Formula  Space group  Method  Remark  Electron band mass [m_0]
IrCaRbH₆  F4̄3m  LDA  -  0.64
PbCdBr₆  R3̄  r2SCAN  -  0.30
NaRbTeI₆  P312  r2SCAN  doubtful: two programs disagree under PBEsol  1.56
silver cyanide (AgCN)  P6mm  sX-LDA  -  0.44